Simulation summary

GaInSb2 [Cm], Cm order with 54% unlike pairs / revPBE (remark: doubtful: it includes the strain energy of another functional's geometry) / energy relative to the Cm ordering with 58% unlike pairs: 4.366 meV atom⁻¹
CdZnO2 [Cm], P1 order with 54% unlike pairs / MACE-MPA-0 (machine-learned potential) / energy relative to the Cm ordering with 58% unlike pairs: 4.864 meV atom⁻¹